Formula; Space group; Theory; Result
C20H20Cl4CuN14; #2; r2SCAN+rVV10; "mean Bader basin volume (Cu) 10.8 Å³; mean Bader basin volume (C) 9.1 Å³; mean Bader basin volume (N) 14.6 Å³; mean Bader basin volume (H) 5.8 Å³; mean Bader basin volume (Cl) 31.2 Å³"
W3Ta; #63; DFT-r2SCAN; "mean Bader basin volume (Ta) 14.1 Å³; mean Bader basin volume (W) 17.1 Å³"